DFT results

With r²SCAN with HSE06 band edges, we obtain for a Si-site vacancy in tetragonal silicon(IV) sulfide in I-42d (at the allowed chemical potentials that minimize its formation energy) (remark: further charges may be stable) an E_form at the VBM (q = -3) of 11.33 eV and an E_form at the VBM (q = -4) of 15.14 eV.